DFT results

compound, system, theory, remark, standard Gibbs energy change at 25 °C [kJ/mol]
"aqueous conversion of [Sn(NH2OH)(H2O)5]²⁺ (distorted pentagonal pyramidal, singlet, ligand bound by 1 O on N, protonated at amine N) to [Sn(NH2OH)(H2O)3]²⁺ (seesaw, singlet, ligand bound by 1 O on N, protonated at amine N)", "balanced by liquid water; ligand, in any protonation state: hydroxylamine", PBE0-D3(BJ)/SMD//B3LYP-D4 with no outer waters, not checked against measurements, -8.4
"aqueous conversion of [Ce(H3SiO4)(OH)(H2O)6]⁺ (square antiprismatic, doublet, ligand bound by 1 O, protonated at O ×3) to [Ce(H3SiO4)(OH)(H2O)5]⁺ (capped trigonal prismatic, doublet, ligand bound by 1 O, protonated at O ×3)", "balanced by liquid water; ligand, in any protonation state: silicate", PBE0-D3(BJ)/SMD//B3LYP-D4 with no outer waters, not checked against measurements, 7.2
"aqueous conversion of [Pb(NO3)(OH)(H2O)2] (roughly square pyramidal, singlet, ligand bound by 2 O) to [Pb(NO3)(OH)] (trigonal pyramidal, singlet, ligand bound by 2 O)", "balanced by liquid water; ligand, in any protonation state: nitrate", r2SCAN-D4/SMD//B3LYP-D4 with no outer waters, not checked against measurements, 3.4
"aqueous conversion of [Y(C2H4NO2)(H2O)6]²⁺ (dodecahedral, singlet, ligand bound by 1 amine N and 1 carboxyl O) to [Y(C2H5NO2)(OH)(H2O)7]²⁺ (capped square antiprismatic, singlet, ligand bound by 1 carboxyl O, protonated at amine N)", "balanced by liquid water; ligand, in any protonation state: glycinate", ωB97M-V/SMD//B3LYP-D4 with no outer waters, not checked against measurements, 31.9